Relaxed structures from a DFT study of interstitial Pd at the 90° Shockley partial in Si (Fd-3m)

They can include metastable forms and reference structures, such as a clean host or a free molecule. Learned potentials proposed many of the starting structures, and made any amorphous part.

The defect in the dipole's cell (PdSi576, charge -2), relaxed in r2SCAN:
577
Lattice="18.8433 -18.9121 -0.0004 21.0148 18.9121 -0.0003 0 0 15.3992" pbc="T T T"
Si 16.456 -12.993 0.044
Si 23.084 -12.989 0.043
Si 18.67 -12.204 0.036
Si 25.256 -12.152 0.036
Si 11.926 -9.855 0.032
Si 14.164 -9.053 -0.002
Si 9.704 -5.791 0.046
Si 30.747 3.395 0.043
Si 30.717 5.796 0.043
Si 32.945 6.661 0.047
Si 26.254 9.058 0.002
Si 21.786 9.852 -0.001
Si 28.493 9.854 0.033
Si 15.167 12.17 0.035
Si 21.754 12.211 0.039
Si 17.344 12.997 0.04
Si 23.969 12.999 0.048
Si 21.01 -16.151 0.098
Si 16.564 -15.353 0.083
Si 7.475 -6.659 0.052
Si 9.697 -3.374 0.067
Si 31.794 -2.879 0.115
Si 5.069 -2.748 0.107
Si 35.372 2.752 0.095
Si 8.648 2.898 0.127
Si 4.342 3.57 0.099
Si 17.249 15.346 0.09
Si 23.872 15.359 0.09
Si 19.423 16.161 0.096
Si 37.96 -0.392 0.174
Si 2.487 0.404 0.186
Si 35.708 0.396 0.238
Si 4.742 -0.391 0.255
Si 31.357 -0.597 0.504
Si 9.093 0.619 0.529
Si 29.082 -0.509 1.442
Si 11.36 0.626 1.427
Si 15.742 -0.399 1.692
Si 24.653 0.396 1.703
Si 26.376 -5.896 1.848
Si 13.146 -3.479 1.823
Si 19.89 -3.545 1.829
Si 26.45 -3.55 1.813
Si 28.666 -2.823 1.803
Si 15.444 -2.745 1.819
Si 22.121 -2.737 1.821
Si 22.394 -0.391 1.763
Si 17.998 0.393 1.757
Si 18.283 2.741 1.818
Si 24.942 2.74 1.824
Si 11.777 2.909 1.783
Si 27.221 3.483 1.832
Si 13.992 3.594 1.803
Si 20.517 3.55 1.83
Si 14.054 5.934 1.843
Si 15.291 -9.843 1.928
Si 21.948 -9.838 1.917
Si 28.52 -9.792 1.866
Si 17.521 -9.058 1.916
Si 24.144 -9.024 1.907
Si 30.735 -6.778 1.862
Si 17.553 -6.696 1.875
Si 24.168 -6.677 1.868
Si 13.08 -5.859 1.878
Si 19.783 -5.903 1.868
Pd 29.636 2.122 1.876
Si 20.631 5.909 1.869
Si 27.333 5.856 1.883
Si 16.26 6.702 1.866
Si 22.862 6.702 1.879
Si 9.687 6.802 1.86
Si 16.281 9.046 1.907
Si 22.898 9.064 1.919
Si 11.903 9.817 1.866
Si 25.13 9.849 1.931
Si 18.478 9.852 1.918
Si 17.699 -16.144 2.02
Si 19.895 -15.349 2.015
Si 13.092 -13.015 1.977
Si 19.787 -12.993 1.968
Si 15.318 -12.213 1.964
Si 21.985 -12.194 1.961
Si 10.809 -9.032 1.958
Si 10.824 -6.627 1.959
Si 32.917 -5.976 1.966
Si 6.319 -5.888 1.982
Si 32.863 -3.646 2.034
Si 6.247 -3.514 2.019
Si 35.005 -2.779 2.03
Si 8.468 -2.65 2.028
Si 5.44 2.77 2.034
Si 34.22 3.53 2.013
Si 7.568 3.663 2.039
Si 7.508 5.995 1.967
Si 29.594 6.617 1.96
Si 29.607 9.023 1.958
Si 18.441 12.206 1.961
Si 25.106 12.219 1.968
Si 20.639 13.003 1.97
Si 20.536 15.358 2.015
Si 22.733 16.153 2.023
Si 1.416 -0.398 2.105
Si 39.024 0.408 2.1
Si 32.036 2.63 2.052
Si 34.664 -0.437 2.184
Si 5.808 0.422 2.205
Si 8.088 -0.311 2.388
Si 32.405 0.295 2.37
Si 12.375 -0.308 3.422
Si 27.97 0.339 3.473
Si 25.698 -0.401 3.624
Si 14.668 0.402 3.593
Si 29.651 -3.728 3.738
Si 23.188 -3.533 3.749
Si 18.804 -2.752 3.75
Si 12.023 -2.65 3.74
Si 25.405 -2.74 3.73
Si 19.074 -0.4 3.688
Si 21.32 0.411 3.693
Si 14.999 2.746 3.719
Si 17.219 3.536 3.746
Si 10.775 3.758 3.734
Si 18.633 -9.846 3.846
Si 25.225 -9.818 3.836
Si 14.163 -9.053 3.848
Si 20.847 -9.05 3.837
Si 27.421 -9.04 3.792
Si 14.193 -6.673 3.807
Si 20.876 -6.693 3.797
Si 27.423 -6.719 3.775
Si 29.641 -6.036 3.773
Si 16.445 -5.905 3.794
Si 23.088 -5.887 3.789
Si 16.546 -3.543 3.751
Si 28.289 2.683 3.829
Si 21.597 2.76 3.756
Si 23.856 3.549 3.757
Si 17.325 5.893 3.787
Si 23.968 5.91 3.798
Si 10.78 6.064 3.773
Si 12.999 6.742 3.772
Si 19.54 6.698 3.798
Si 26.22 6.677 3.811
Si 13.001 9.064 3.792
Si 19.572 9.056 3.838
Si 15.199 9.835 3.836
Si 21.786 9.851 3.849
Si 21.011 -16.151 3.949
Si 16.562 -15.353 3.941
Si 16.455 -12.994 3.895
Si 23.084 -12.989 3.892
Si 18.669 -12.205 3.887
Si 25.256 -12.153 3.885
Si 11.927 -9.856 3.881
Si 7.475 -6.66 3.9
Si 9.704 -5.792 3.896
Si 9.696 -3.375 3.916
Si 30.728 3.368 3.935
Si 4.342 3.57 3.949
Si 30.716 5.778 3.893
Si 32.943 6.656 3.898
Si 26.253 9.056 3.852
Si 28.493 9.853 3.882
Si 15.168 12.168 3.884
Si 21.754 12.211 3.889
Si 17.344 12.996 3.895
Si 23.969 13 3.898
Si 23.872 15.359 3.94
Si 19.423 16.16 3.949
Si 31.781 -2.879 3.972
Si 5.069 -2.748 3.956
Si 37.958 -0.393 4.034
Si 2.487 0.403 4.037
Si 35.37 2.75 3.955
Si 8.649 2.898 3.977
Si 17.249 15.345 3.95
Si 4.742 -0.391 4.105
Si 35.704 0.394 4.092
Si 31.328 -0.597 4.337
Si 9.094 0.619 4.378
Si 29.058 -0.596 5.287
Si 11.361 0.626 5.276
Si 15.741 -0.402 5.543
Si 28.644 -2.879 5.637
Si 22.39 -0.377 5.616
Si 18 0.391 5.608
Si 24.639 0.412 5.57
Si 11.777 2.909 5.633
Si 28.519 -9.792 5.714
Si 30.734 -6.778 5.71
Si 17.553 -6.695 5.725
Si 24.16 -6.689 5.717
Si 13.08 -5.86 5.728
Si 19.784 -5.9 5.717
Si 26.366 -5.916 5.697
Si 26.43 -3.577 5.659
Si 13.145 -3.48 5.673
Si 19.892 -3.541 5.679
Si 15.442 -2.746 5.669
Si 22.125 -2.73 5.67
Si 18.283 2.741 5.668
Si 24.94 2.755 5.689
Si 27.228 3.519 5.744
Si 13.992 3.594 5.652
Si 20.513 3.55 5.684
Si 14.054 5.934 5.692
Si 20.63 5.908 5.72
Si 27.328 5.888 5.744
Si 16.26 6.701 5.716
Si 22.863 6.702 5.729
Si 9.687 6.803 5.71
Si 11.903 9.817 5.715
Si 13.086 -13.028 5.827
Si 19.787 -12.994 5.818
Si 15.313 -12.216 5.814
Si 21.983 -12.197 5.811
Si 15.289 -9.845 5.777
Si 21.944 -9.843 5.767
Si 17.52 -9.058 5.766
Si 10.811 -9.031 5.807
Si 24.14 -9.033 5.757
Si 10.825 -6.627 5.808
Si 32.916 -5.978 5.814
Si 6.32 -5.887 5.831
Si 7.508 5.995 5.816
Si 29.594 6.622 5.807
Si 16.281 9.046 5.756
Si 29.606 9.026 5.808
Si 22.898 9.064 5.769
Si 25.129 9.849 5.781
Si 18.478 9.851 5.769
Si 18.442 12.204 5.813
Si 25.107 12.22 5.817
Si 20.639 13.003 5.82
Si 17.701 -16.143 5.873
Si 19.896 -15.35 5.867
Si 32.858 -3.648 5.883
Si 6.247 -3.514 5.869
Si 34.989 -2.759 5.879
Si 8.467 -2.65 5.878
Si 31.955 2.64 5.88
Si 5.441 2.77 5.884
Si 34.175 3.511 5.861
Si 7.569 3.663 5.889
Si 20.537 15.358 5.866
Si 22.734 16.152 5.873
Si 1.418 -0.399 5.956
Si 34.622 -0.411 6.036
Si 39.027 0.409 5.952
Si 5.809 0.422 6.054
Si 8.089 -0.311 6.237
Si 32.334 0.303 6.216
Si 12.375 -0.307 7.271
Si 28.027 0.312 7.281
Si 14.665 0.403 7.442
Si 19.069 -0.405 7.543
Si 25.737 -0.384 7.459
Si 21.318 0.41 7.547
Si 27.421 -9.043 7.642
Si 20.879 -6.688 7.646
Si 27.422 -6.723 7.625
Si 29.641 -6.042 7.625
Si 16.444 -5.908 7.645
Si 23.093 -5.88 7.637
Si 29.645 -3.736 7.587
Si 16.544 -3.546 7.6
Si 23.196 -3.523 7.598
Si 18.802 -2.754 7.601
Si 25.419 -2.731 7.576
Si 12.024 -2.649 7.59
Si 14.996 2.747 7.57
Si 28.387 2.651 7.615
Si 21.596 2.761 7.607
Si 17.218 3.537 7.595
Si 23.848 3.554 7.617
Si 10.775 3.758 7.583
Si 17.325 5.893 7.636
Si 10.78 6.064 7.623
Si 12.999 6.741 7.622
Si 19.538 6.698 7.648
Si 13.001 9.062 7.641
Si 16.453 -12.993 7.744
Si 23.084 -12.99 7.742
Si 18.669 -12.204 7.736
Si 25.256 -12.155 7.735
Si 11.924 -9.859 7.731
Si 18.634 -9.844 7.696
Si 25.224 -9.82 7.686
Si 14.162 -9.056 7.698
Si 20.849 -9.047 7.687
Si 14.192 -6.675 7.657
Si 9.704 -5.79 7.745
Si 30.713 5.787 7.744
Si 23.965 5.915 7.653
Si 26.217 6.69 7.672
Si 32.943 6.654 7.747
Si 19.571 9.056 7.689
Si 26.252 9.066 7.706
Si 15.199 9.835 7.686
Si 21.786 9.852 7.698
Si 28.493 9.855 7.732
Si 15.167 12.169 7.734
Si 21.754 12.211 7.738
Si 17.341 13.002 7.742
Si 23.969 13 7.747
Si 21.012 -16.151 7.799
Si 16.554 -15.353 7.787
Si 7.475 -6.658 7.751
Si 9.697 -3.374 7.766
Si 31.777 -2.884 7.822
Si 5.069 -2.748 7.806
Si 35.357 2.755 7.8
Si 8.649 2.898 7.826
Si 30.724 3.37 7.766
Si 4.344 3.57 7.799
Si 17.242 15.354 7.795
Si 23.873 15.359 7.79
Si 19.419 16.162 7.797
Si 37.95 -0.392 7.878
Si 2.489 0.404 7.887
Si 35.692 0.399 7.939
Si 4.744 -0.391 7.955
Si 31.323 -0.606 8.209
Si 9.093 0.619 8.228
Si 29.057 -0.598 9.141
Si 11.36 0.626 9.126
Si 15.738 -0.399 9.392
Si 24.661 0.407 9.405
Si 26.367 -5.915 9.545
Si 26.43 -3.575 9.509
Si 13.146 -3.479 9.523
Si 19.892 -3.544 9.529
Si 28.645 -2.885 9.489
Si 15.443 -2.745 9.519
Si 22.125 -2.734 9.52
Si 22.399 -0.386 9.463
Si 17.993 0.394 9.458
Si 18.277 2.741 9.518
Si 24.964 2.753 9.527
Si 11.776 2.909 9.483
Si 27.263 3.483 9.538
Si 13.99 3.595 9.503
Si 20.51 3.551 9.531
Si 14.053 5.935 9.544
Si 15.288 -9.846 9.628
Si 21.945 -9.842 9.617
Si 28.52 -9.794 9.565
Si 17.519 -9.059 9.616
Si 24.14 -9.032 9.606
Si 30.735 -6.783 9.56
Si 17.553 -6.697 9.574
Si 24.161 -6.687 9.566
Si 13.081 -5.859 9.578
Si 19.784 -5.902 9.567
Si 20.628 5.909 9.569
Si 27.334 5.863 9.585
Si 16.26 6.701 9.565
Si 22.858 6.705 9.58
Si 9.687 6.801 9.56
Si 16.281 9.045 9.606
Si 22.896 9.067 9.619
Si 11.904 9.813 9.565
Si 18.477 9.853 9.617
Si 25.127 9.856 9.632
Si 17.697 -16.143 9.719
Si 19.894 -15.35 9.714
Si 13.087 -13.025 9.678
Si 19.786 -12.994 9.667
Si 15.313 -12.216 9.664
Si 21.983 -12.197 9.66
Si 10.81 -9.031 9.657
Si 10.825 -6.626 9.659
Si 32.916 -5.979 9.664
Si 6.319 -5.886 9.68
Si 32.856 -3.648 9.734
Si 6.248 -3.513 9.718
Si 34.987 -2.758 9.73
Si 8.469 -2.649 9.727
Si 31.951 2.652 9.725
Si 5.443 2.77 9.734
Si 34.175 3.515 9.714
Si 7.57 3.663 9.739
Si 7.509 5.995 9.666
Si 29.594 6.624 9.659
Si 29.608 9.028 9.658
Si 18.44 12.208 9.661
Si 25.106 12.224 9.668
Si 20.639 13.004 9.669
Si 20.536 15.359 9.714
Si 22.733 16.153 9.722
Si 1.416 -0.398 9.803
Si 39.023 0.409 9.798
Si 34.625 -0.409 9.887
Si 5.811 0.422 9.904
Si 8.09 -0.311 10.088
Si 32.341 0.314 10.07
Si 12.374 -0.308 11.122
Si 28.032 0.314 11.132
Si 25.736 -0.391 11.31
Si 14.665 0.402 11.293
Si 29.648 -3.741 11.437
Si 16.546 -3.543 11.45
Si 23.195 -3.527 11.448
Si 18.804 -2.752 11.449
Si 12.023 -2.65 11.44
Si 25.416 -2.734 11.427
Si 19.072 -0.4 11.387
Si 21.319 0.411 11.391
Si 14.996 2.746 11.419
Si 28.392 2.657 11.447
Si 17.215 3.537 11.446
Si 10.775 3.759 11.435
Si 18.634 -9.845 11.546
Si 25.224 -9.82 11.536
Si 14.163 -9.054 11.548
Si 20.848 -9.048 11.536
Si 27.421 -9.044 11.492
Si 14.193 -6.673 11.507
Si 20.879 -6.69 11.496
Si 27.422 -6.723 11.474
Si 29.642 -6.046 11.474
Si 16.446 -5.905 11.494
Si 23.092 -5.884 11.487
Si 21.596 2.76 11.451
Si 23.855 3.551 11.451
Si 17.323 5.894 11.487
Si 23.967 5.913 11.498
Si 10.78 6.065 11.474
Si 12.999 6.744 11.474
Si 19.538 6.699 11.498
Si 26.219 6.684 11.509
Si 12.999 9.066 11.495
Si 19.571 9.057 11.537
Si 26.252 9.062 11.55
Si 15.2 9.833 11.535
Si 21.785 9.853 11.549
Si 21.012 -16.151 11.646
Si 16.556 -15.352 11.636
Si 16.455 -12.993 11.594
Si 23.084 -12.99 11.592
Si 18.669 -12.204 11.586
Si 25.256 -12.154 11.585
Si 11.926 -9.856 11.581
Si 7.474 -6.657 11.599
Si 9.704 -5.791 11.596
Si 9.696 -3.375 11.616
Si 35.359 2.755 11.649
Si 30.725 3.371 11.618
Si 4.344 3.569 11.647
Si 30.714 5.787 11.597
Si 32.945 6.656 11.599
Si 28.492 9.857 11.581
Si 15.169 12.166 11.582
Si 21.754 12.213 11.588
Si 17.342 13.002 11.591
Si 23.969 13.002 11.598
Si 17.243 15.354 11.644
Si 23.872 15.36 11.64
Si 19.421 16.161 11.646
Si 31.777 -2.882 11.671
Si 5.069 -2.748 11.656
Si 37.953 -0.392 11.727
Si 2.489 0.404 11.734
Si 8.649 2.898 11.677
Si 4.743 -0.391 11.804
Si 35.698 0.4 11.788
Si 31.328 -0.601 12.06
Si 9.094 0.619 12.078
Si 29.057 -0.615 12.985
Si 11.361 0.626 12.977
Si 15.74 -0.401 13.242
Si 28.646 -2.893 13.338
Si 22.396 -0.379 13.308
Si 17.999 0.392 13.306
Si 24.651 0.408 13.253
Si 11.777 2.909 13.334
Si 28.519 -9.791 13.416
Si 30.732 -6.772 13.417
Si 17.554 -6.694 13.425
Si 24.16 -6.689 13.417
Si 13.08 -5.86 13.428
Si 19.785 -5.899 13.416
Si 26.366 -5.918 13.396
Si 26.43 -3.58 13.359
Si 13.145 -3.479 13.373
Si 19.893 -3.541 13.378
Si 15.442 -2.746 13.369
Si 22.127 -2.731 13.369
Si 18.282 2.742 13.366
Si 24.949 2.752 13.371
Si 27.241 3.505 13.35
Si 13.991 3.595 13.353
Si 20.513 3.551 13.38
Si 14.053 5.934 13.393
Si 20.63 5.909 13.419
Si 27.332 5.878 13.429
Si 16.259 6.702 13.416
Si 22.863 6.702 13.429
Si 9.687 6.803 13.41
Si 11.901 9.821 13.419
Si 13.089 -13.025 13.529
Si 19.787 -12.994 13.517
Si 15.315 -12.214 13.514
Si 21.983 -12.197 13.51
Si 15.291 -9.843 13.477
Si 21.944 -9.843 13.466
Si 17.521 -9.057 13.466
Si 10.81 -9.03 13.507
Si 24.14 -9.033 13.456
Si 10.825 -6.627 13.508
Si 32.918 -5.981 13.511
Si 6.319 -5.887 13.531
Si 7.508 5.996 13.517
Si 29.593 6.629 13.508
Si 16.281 9.046 13.456
Si 29.605 9.03 13.506
Si 22.898 9.064 13.468
Si 25.129 9.85 13.481
Si 18.478 9.852 13.467
Si 18.442 12.205 13.509
Si 25.106 12.22 13.517
Si 20.639 13.003 13.519
Si 17.702 -16.143 13.565
Si 19.897 -15.35 13.562
Si 32.862 -3.653 13.578
Si 6.247 -3.514 13.569
Si 34.991 -2.758 13.578
Si 8.467 -2.65 13.578
Si 39.028 0.41 13.645
Si 31.963 2.646 13.57
Si 5.441 2.77 13.584
Si 34.18 3.515 13.562
Si 7.569 3.663 13.589
Si 20.537 15.359 13.563
Si 22.734 16.153 13.571
Si 1.419 -0.398 13.652
Si 34.634 -0.409 13.735
Si 5.809 0.422 13.754
Si 8.088 -0.311 13.937
Si 32.355 0.313 13.919
Si 12.376 -0.307 14.971
Si 27.999 0.297 14.955
Si 14.666 0.403 15.142
Si 19.073 -0.404 15.239
Si 25.722 -0.403 15.151
Si 21.323 0.408 15.241
Si 28.327 2.643 15.246
Si 27.422 -9.038 15.344
Si 20.878 -6.69 15.347
Si 27.424 -6.716 15.327
Si 29.64 -6.022 15.332
Si 16.445 -5.907 15.344
Si 23.091 -5.884 15.337
Si 29.651 -3.711 15.302
Si 16.545 -3.545 15.299
Si 23.192 -3.53 15.299
Si 18.803 -2.753 15.299
Si 25.413 -2.743 15.277
Si 12.024 -2.649 15.29
Si 14.998 2.746 15.27
Si 21.599 2.76 15.299
Si 17.22 3.537 15.295
Si 23.853 3.549 15.305
Si 10.775 3.758 15.284
Si 17.325 5.893 15.335
Si 10.78 6.064 15.323
Si 12.999 6.742 15.322
Si 19.539 6.698 15.348
Si 13.001 9.063 15.343
Si 18.635 -9.844 15.396
Si 25.226 -9.817 15.387
Si 20.849 -9.048 15.386
Si 14.194 -6.673 15.357
Si 23.968 5.91 15.35
Si 26.222 6.679 15.364
Si 19.571 9.057 15.387
Si 15.199 9.836 15.386
